Computed values

isolated Ar⁰–Os⁰ atom pair, lowest electronic state obtained, classical binary collision, repulsive part of the potential only, argon on osmium at rest, incident energy in the lab frame; scalar-relativistic r2SCAN (remark: not checked against measurements); nuclear stopping cross section at 121 eV 145 eV Å²; nuclear stopping cross section at 363 eV 273 eV Å²; nuclear stopping cross section at 1210 eV 497 eV Å²; nuclear stopping cross section at 3630 eV 771 eV Å²
bare RuAl(110), C atom (bonded to H and 2 C, and to 2 Ru of the surface) of intact adsorbed Ru(EtCp)2, coverage 1.00 per nm²; r2SCAN ΔSCF on r2SCAN+rVV10 geometries (remark: its lab check passed, but had no case like this; partly dissociated, with a bond stretched by over 18%; at best metastable, as a reacted form is lower); Fermi-referenced C 1s XPS binding energy calibrated to a single measured peak 284.58 eV
Cd-doped GaN (P63mc, 2.78% of Ga sites substituted, 1.2×10²¹ cm⁻³), periodically doped with neutral impurities, r2SCAN cell parameters from before doping, excluding SOC; r2SCAN (remark: not checked against measurements); computed undoped band-gap energy Eg0 2.327 eV
three-step thermal ALD of TiSi₂ on silicon-terminated C54-phase TiSi₂(111) with TiCl₄, SiH₄ and H₂ pulsed in that order, doses: 10 Pa for 2 s then 100 Pa for 10 s then 100 Pa for 10 s, with 5 s purges; a mean-field microkinetic model on optB88-vdW//rev-vdW-DF2 (worse than guessing on published processes) (remark: this model missed its lab check; some by-products' volatility is assumed; saturation is unsure, as dense layers rebuild the surface; no growth of TiSi2; that may be false, as this functional puts deposition too far uphill); net growth per cycle of silicon at a deposition temperature of 100 °C 0.00 atoms/nm²; net growth per cycle of titanium at a deposition temperature of 100 °C 0.00 atoms/nm²; net growth per cycle of silicon at a deposition temperature of 200 °C 0.21 atoms/nm²; net growth per cycle of titanium at a deposition temperature of 200 °C 0.10 atoms/nm²
Si₃N₄ (amorphous, surface NH₂: 4.3 nm⁻², surface NH: 4.3 nm⁻²), etch step (*N)2SiF2 + HF(g) → (*N)SiF3 + *NH (HF breaking the Si-N back bond, with a neighbouring group of the surface as the proton's relay; once the site has reacted with 1 HF), 1.16 nm² slab cell, reaction at the Si with starting bonds of 1.59 and 1.61 Å to F and 1.73 and 1.75 Å to N, of which the 1.73 Å one is cleaved; r2SCAN+rVV10 (remark: its edge-sharing tetrahedra may be unusually reactive; one patch of a glass that a learned potential made; one site of one small amorphous model; the product has a lower form; the surface is metastable, as it has a lower form); outward supercell dipole with surface-bound products minus that of the starting surface -0.01 e Å
aqueous reaction Si(NHSiH₃)₃-NH₂ + OH⁻ (Si–N scission, SiN_x cluster model), 3 additional explicit water molecules, 1 M etchant, associative mechanism; ωB97M-V/SMD//B3LYP-D4 (remark: this method missed its lab check); electronic complexation energy (reactant complex minus separated reactants) -36.8 kJ/mol; electronic energy of the first transition state (Si-O bond formation) relative to the separated reactants -17.3 kJ/mol; first-intermediate (adduct) electronic energy relative to the free reactants -55.9 kJ/mol; electronic energy of the second transition state (hydrogen transfer) with respect to the isolated reactants -44.8 kJ/mol; electronic energy of the second intermediate (adduct) relative to the isolated reactants -72.3 kJ/mol; TS3 electronic energy referenced to the free reactants (Si-N bond-breaking and H-transfer step) -62.7 kJ/mol
zinc-blende GeSi, interstitial B (Bᵢ), ordered structure, +1 charge state, defect concentration 1×10²⁰ cm⁻³, electron-phonon scattering neglected; PBEsol (partly with r2SCAN force constants) + T-matrix and Boltzmann transport (remark: the same calculation in r2SCAN missed its lab check on dopants that give free carriers; from a small supercell, whose images affect the defect strongly; the real, disordered material conducts heat much less well); relative decrease in lattice thermal conductivity κL at 300 K 35 %; thermal resistivity increment ΔW (300 K) 5.0 m K/kW
non-crystalline In–Ga–Zn oxide with [In]:[Ga]:[Zn] = 1:1:2, O atom (bonded to 1 In, 1 Ga and 2 Zn; 3.00 Å from the defect) at an O vacancy (charge +2; the missing O was bonded to 1 In, 1 Ga and 2 Zn; nearest metals Zn at 2.4 Å, In at 2.5 Å, Zn at 2.7 Å, Zn at 2.9 Å and Ga at 3.0 Å); LAK on r2SCAN geometries (remark: such values missed their lab check; a learned potential made the glass; includes a lasting rearrangement of the glass); ¹⁷O quadrupole coupling C_Q (eQV_zz/h) 2.70 MHz
a-InGaZnO₄, In atom (bonded to 5 O; 3.13 Å from the defect) at an O vacancy holding one H (charge +1; as H on metal; the missing O was bonded to 3 In; nearest metals In at 2.0 Å, In at 2.1 Å, In at 2.3 Å, Zn at 3.1 Å and In at 3.1 Å); HSE06 on r2SCAN geometries (remark: such values missed their lab check, which had only other elements; a learned potential made the glass); ¹¹⁵In quadrupolar coupling constant C_Q 212 MHz
Si dangling bond (backed by one Ge, one O and one Si) near the interface of HfO₂/SiO₂ on Si₀.₅Ge₀.₅(001) strained to Si, 0.7 Å into the Si0.5Ge0.5 from interface 1, the upper (001) face of Si0.5Ge0.5 against SiO2, total charge 0, reaction: Si• + H2O → Si-OH + H; LC-ωPBE + transition-state theory with a kT/h prefactor (remark: one path at one site in one model; the released atom ends up bonded, not free; the products have a lower arrangement; not checked against measurements); common logarithm of the zero-point-corrected back-reaction rate in s⁻¹ at 125 °C 0.9; common logarithm of the zero-point-corrected back-reaction rate in s⁻¹ at 400 °C 6.0
gaseous Pd(allyl)H, name: (allyl)hydridopalladium; CCSD(T)//ωB97X-D3(BJ) (remark: not checked against measurements); vertical IP 8.43 eV; adiabatic ionization potential with rearrangement of the cation 6.99 eV; electron affinity at the fixed neutral geometry 0.54 eV; AEA 0.89 eV; anion vertical electron detachment energy (VEDE) 1.24 eV
2-atom bismuth nucleus on the clean monoclinic HfO₂(1̄11) surface, adsorbed without reacting with the surface; PBEsol (remark: the same calculation in r2SCAN+rVV10 missed its lab check); energy of the heaped or upright form less the flat-lying form 0.71 eV
ferroelectric LiTaO3 [R3c], interstitial C, with the pure elements as reservoirs; rev-vdW-DF2 with HSE06 band edges (remark: a lower state may be missing; not checked against measurements); defect formation energy with EF halfway between the VBM and CBM 1.46 eV; stable charge state q at midgap EF 4 e
gas-phase oxidative addition Mo(CH2CHCH2)Cp(CO) + NH3 → MoH(CH2CHCH2)(NH2)Cp(CO); transition-state theory with Eckart tunneling on ωB97M-V//ωB97X-D3(BJ) (remark: this method missed its lab check on rates; may be far slower at low pressure); log10 of the per-collision reaction probability at 100 °C in the high-pressure limit -10.6; log10 of the per-collision reaction probability at 200 °C in the high-pressure limit -9.5; log10 of the per-collision reaction probability at 300 °C in the high-pressure limit -8.7; log10 of the per-collision reaction probability at 400 °C in the high-pressure limit -8.0
B penetration into Al-terminated θ-CuAl₂(001), B at 1.4 at./nm², from its strongest binding site on the surface to its strongest within 2.15 Å below it; RPBE + harmonic transition-state theory on rescaled rev-vdW-DF2 geometries and vibrations (remark: not checked against measurements); base-10 logarithm of the rate constant in s⁻¹ at 200 °C 2.5; base-10 logarithm of the rate constant in s⁻¹ at 300 °C 4.3; base-10 logarithm of the rate constant in s⁻¹ at 400 °C 5.6
isolated Ir atom on suspended single-layer h-BN containing a V_B, strained 2% biaxially in tension; HSE06+rVV10 on r2SCAN+rVV10 geometries (remark: the same calculation in r2SCAN+rVV10 missed its lab check); binding energy at the most stable site, relative to the free atom (positive = bound) 9.48 eV; energy at the top of the pass-through barrier, relative to the atom far from the sheet -7.73 eV; energy relative to an adatom on the pristine sheet at its deepest site -8.46 eV; relative energy of the pass-through transition state (zero: adatom on pristine sheet) -6.72 eV
hydroxylated α-cristobalite SiO₂(101) (single silanols, 4.9 OH/nm²), N atom (in C6H20HfN3O3Zr; bonded to 2 C and Zr; one of 3 alike) of the adsorbed product of the step Hf-O-H* + Zr(NMe2)4 → Hf-O-Zr(NMe2)3* + HNMe2 (earlier: HfCl4 binds at O-H and loses Cl as HCl, then H2O replaces the grafted group's Cl with OH, releasing HCl (three times)), surface concentration Γ = 0.61 nm⁻²; r2SCAN ΔSCF on r2SCAN+rVV10 geometries (remark: its lab check passed, but had no case like this; the product may have lower forms); EB(N 1s) (adsorbate-free surface E_vac = 0, calibrated to one experimental line) 402.99 eV
hydroxylated α-Al2O3(0001), with 15.3 bridging OH per nm², after adsorbing 0.7 HF per nm², 1.37 nm² cell; HSE06//r2SCAN+rVV10 (remark: a rebuilt layer, which a real surface needn't reach); E_HOMO of the slab (vs. vacuum level) -6.41 eV; absolute conduction band edge energy of the slab (vacuum scale) -0.68 eV
rutile-structured TiO₂ with Ti-site co-substitution of 4 Ga and 4 Ta per 8-f.u. supercell, lowest arrangement found, stress-free, space group P-421m, the ideal rutile cell's axes a ≤ b, single domain at 0 K and fixed strain; LDA (remark: the same calculation in r2SCAN+rVV10 missed its lab check; undoped rutile TiO2 comes out much too soft); secant permittivity along b between ±1 MV/cm 33.9; field-induced polarization along b at 1 MV/cm 2.91 μC/cm²; ESD at 1 MV/cm along b 1.46 J/cm³
bixbyite In₂O₃, complex of Al at the In position and C at the O position (Al(In)–C(O)), global-minimum configuration found for each charge state; r2SCAN (remark: not checked against measurements); E(+2/+4) - E_VBM 1.43 eV; pressure dependence of the (+4/+2) level above EV, d(ET − EV)/dP -1 meV/GPa; pressure dependence of the (+4/+2) level depth below EC, d(EC − ET)/dP 35 meV/GPa
anatase polymorph of TiO₂ with 1 O-site vacancy and substitution of 1 Ti by Ca per 16 formula units, relaxed to zero stress, lowest-energy configuration sampled; PBEsol (remark: the same calculation in r2SCAN+rVV10 missed its lab check; the rutile cell can't hold a distortion that may lower it; these methods wrongly put other TiO2 phases below rutile); ΔE vs. rutile -83.4 meV per formula unit
Al1 Fe1 [Pm3̄m], decohesion between adjacent (100) planes, fracture surfaces ending in Fe and Al layers respectively, originally 1.42 Å apart; r2SCAN (remark: a lower, probably false magnetic state was set aside); unrelaxed separation energy at an opening displacement of 0.15 Å 0.138 J m-2; unrelaxed separation energy at an opening displacement of 0.3 Å 0.484 J m-2; unrelaxed separation energy at an opening displacement of 0.45 Å 0.963 J m-2; unrelaxed separation energy at an opening displacement of 0.6 Å 1.512 J m-2; unrelaxed separation energy at an opening displacement of 0.7 Å 1.888 J m-2; unrelaxed separation energy at an opening displacement of 0.8 Å 2.266 J m-2
NbS₃-HP [P2₁/m], r²SCAN geometry, b < a < c setting; r2SCAN + Boltzmann transport with a constant mean free path (remark: not checked against measurements; without dispersion, so weakly bound layers or chains may lie too far apart); transverse ordinary magnetoresistance Δρ/ρ0 (three-axis mean, B × mean free path = 100 T·nm) 2.5 %; transverse ordinary magnetoresistance Δρ/ρ0 (three-axis mean, B × mean free path = 1000 T·nm) 150 %; longitudinal Lorentz-force magnetoresistance Δρ/ρ0 (three-axis mean, B × mean free path = 100 T nm) 1.3 %; longitudinal Lorentz-force magnetoresistance Δρ/ρ0 (three-axis mean, B × mean free path = 1000 T nm) 37 %
gas-phase oxidative addition MoCp2 + CH3OH → MoH(CH3O)Cp2; PBE0-D3(BJ)//ωB97X-D3(BJ) (remark: the same calculation in ωB97M-V missed its lab check on activation energies); enthalpy of activation at 298 K (triplet pathway, from separated reactants) 126.3 kJ/mol
Si at the (101̄1)[12̄10] symmetric tilt boundary in hexagonal close-packed Ru, dopant on Ru site, 2.53 dopant atoms/nm²; LAK + Landauer transport (remark: the same calculation in r2SCAN missed its lab check on pure metals' clean boundaries; may not be converged); segregation-induced change in GB specific resistance 0.254 fΩ m²; specific resistance (resistance × area) 0.541 fΩ m²; mean electron reflection probability 46.8 %; Landauer conductance per unit area 0.8651 ×10¹⁵ S/m²
zinc-blende AlAs [F-43m], interstitial Fe; r2SCAN with HSE06 band edges (remark: a lower state may be missing; less sure for a partly filled d or f shell); E(+1/+2) - E_VBM 0.37 eV; E_CBM - E(+1/+2) 1.72 eV; E(0/+1) - E_VBM 1.33 eV; E_CBM - E(0/+1) 0.76 eV
Si–Ge bond oxidation in SiH₃-GeH₃ (SiGe model cluster) by aqueous HO₂⁻, 3 additional explicit water molecules, 1 M etchant, stepwise oxidation; r2SCAN-D4/SMD//B3LYP-D4 (remark: this method missed its lab check; ωB97M-V's barriers for Ge and SiGe are far above those from measured etch rates); overall free-energy barrier ΔG‡ (25 °C, largest climb from the reactants or any earlier minimum) 33.9 kJ/mol; log10(k_Eyring/s⁻¹) per bond at 25 °C with 1 mol/L etchant 6.9
bare W(110), H2O adsorbed on a full inhibitor layer of butanal (bound by butanal → C4H7O* + ½ H2; 4.0 per nm²), 1.48 nm² cell; r2SCAN+rVV10 (remark: this method missed its lab check on layers' densities and losses); adsorption energy for molecular (undissociated) adsorption, negative if favorable -0.81 eV
Ga1 N1, complex of F at the N position and interstitial F (F(N)–Fᵢ), global-minimum configuration found for each charge state; DD-r2SCAN (remark: not checked against measurements); ΔV_rel (q = +1, EF = EV) 12.6 Å3; relaxation volume of the defect with charge +1, electron chemical potential at the CBM 18.7 Å3; change in formation energy per unit tensile biaxial strain in the (001) plane for charge state +1 with the Fermi level at the valence band maximum -303 meV/%; dE_f/dε for uniaxial stress ∥ [100] (ε > 0 in tension, q = +1, EF = E_VBM, min. over orientations) -140 meV/%; maximum strain derivative of the defect formation energy over orientations, uniaxial tension along [100], charge state +1, Fermi level at the VBM -79 meV/%
the gas-phase reaction GaEt3(OMe2) → GaEt3 + Me2O; a collision-limit estimate on PBE0-D3(BJ) (remark: not checked against measurements; at the collision or kT/h limit); log10 of an upper bound on the high-pressure rate constant in s⁻¹ at 300 °C 13.1
the Σ7 (21-30)[0001] symmetric tilt grain boundary in hcp Zr; r2SCAN (remark: this method missed its lab check; r2SCAN puts another bulk phase lower; a lower structure may exist; may depend on the cell's size); GB energy 0.507 J m-2; boundary excess volume Vxs per unit area 0.02 Å
gaseous Nb(vinyl)Cl4⁻, doublet, anion of: tetrachloro(vinyl)niobium; ωB97X-D3(BJ); ZPE correction 1.261 eV